Simulation summary

| Crystal | System | Functional | Remark | Result |
|---|---|---|---|---|
| a-In-Ga-Zn-O (In:Ga:Zn = 3:1:2) containing an H_i defect | N = 168 atoms, sample 5 | hybrid DFT (HSE06) | a learned potential made the glass; not checked against measurements; the RPA puts such levels lower in energy | Ec − E(+1/-1) between the ground-state sites of the two charge states (q = -1: hydride only) -1.05 eV |
| interstitial O in amorphous InGaZnO4 of low density (5.24 g/cm³) | at a site where it rests at charge 0 as a peroxide ion, with O bonded to Ga at 1.99 Å, In at 2.21 Å, and O bonded to Zn at 2.07 Å, In at 2.25 Å, Zn at 2.29 Å | HISS | a learned potential made the glass; not checked against measurements, and a related check on crystals missed; one site in one model; includes a lasting rearrangement of the glass | (0/−2) transition level below the conduction band 1.54 eV; (0/−2) transition level above the valence band 1.84 eV |
| a-In-Ga-Zn-O (In:Ga:Zn = 1:2:1) containing an O_i defect | peroxo site, q = 0 geometry: d(O–Ga) = 1.89 Å, d(O–Zn) = 2.09 Å, d(O′–Zn) = 2.03 Å, d(O′–In) = 2.16 Å | DD-PBE0 | a learned potential made the glass; not checked against measurements, and a related check on crystals missed; one site in one model | (0/−2) transition level below the conduction band 1.57 eV; (0/−2) transition level above the valence band 2.38 eV |
| interstitial O in amorphous In-Zn oxide (In:Zn = 1:3) | at a site where it rests at charge 0 as a peroxide ion, with O bonded to Zn at 2.00 Å, Zn at 2.08 Å, Zn at 2.22 Å, and O bonded to Zn at 2.04 Å, In at 2.13 Å, Zn at 2.13 Å | DFT (r2SCAN) | a learned potential made the glass; not checked against measurements, and a related check on crystals missed; a single hole may be bound too weakly; one site in one model; a lower form of another sort isn't counted | (0/−1) acceptor level below the conduction band 0.38 eV; (−1/−2) double acceptor level below the conduction band 0.55 eV; (0/−1) acceptor level above the valence band 0.46 eV; (−1/−2) double acceptor level above the valence band 0.29 eV |